Computed values

## B20 PtAl (space group P213), +1.6% biaxial strain in the (111) plane
EAM (force field) results
remark: without LO-TO splitting
highest optical phonon frequency at Γ: 306 cm-1

## InB3P2As2 (space group Amm2)
DFT (r2SCAN) results
remark: without LO-TO splitting
highest optical phonon frequency at Γ: 705 cm-1

## stibnite Sb2S3 (space group Pnma), +3% biaxial strain in the (001) plane
PET-OMat-S+D3(BJ) (machine-learned potential) results
remark: without LO-TO splitting
highest optical phonon frequency at Γ: 320 cm-1

## trigonal Hg$_3$Be$_3$S$_4$Se$_2$ (space group P3m1, No. 156)
PET-OMAD-S+D3(BJ) (machine-learned potential) results
remark: without LO-TO splitting
highest optical phonon frequency at Γ: 642 cm-1